First-principles data

CrRu2Ga (Fm-3m) / AM05 (remark: without LO-TO splitting) / highest phonon wavenumber at q = 0 (without LO–TO splitting): 243 1/cm
ZrRuN (P4/nmm, No. 129) / optB88-vdW (remark: without LO-TO splitting) / highest phonon wavenumber at q = 0 (without LO–TO splitting): 601 1/cm